Task: estimate the r²SCAN with a full core hole result for an O atom (of a hydroxyl; neighbours Ga at 2.12 Å (which has 5 O), In at 2.23 Å (6 O), In at 2.27 Å (5 O); H at 0.964 Å; 0.96 Å from the defect) at interstitial H (charge +1; as a hydroxyl; nearest metals In at 2.6 Å, Ga at 2.6 Å, In at 3.0 Å, Ga at 3.0 Å and Zn at 3.5 Å) in reduced-density amorphous InGaZnO4 (ρ = 5.53 g cm⁻³) (remark: such values missed their lab check; a learned potential made the glass; includes a lasting rearrangement of the glass).
Answer: shift in the O K-edge absorption threshold with respect to the same atom without the defect 1.70 eV and O K-edge XAS centroid shift vs. the same atom in the defect-free structure 0.68 eV

Q: What does LAK with a full core hole on r²SCAN geometries give for an O atom (of a hydroxyl; neighbours In at 2.07 Å (which has 6 O), In at 2.26 Å (6 O); H at 0.984 Å; 0.98 Å from the defect) at interstitial H (charge +1; as a hydroxyl; nearest metals Ga at 2.4 Å, In at 2.6 Å, In at 2.9 Å, In at 3.1 Å and In at 3.3 Å) in a-InGaZnO (In:Ga:Zn = 10:1:1) (remark: such values missed their lab check; a learned potential made the glass; includes a lasting rearrangement of the glass)?
A: The shift in the O K-edge absorption threshold with respect to the same atom without the defect is 2.39 eV and the O K-edge XAS centroid shift vs. the same atom in the defect-free structure is 1.09 eV.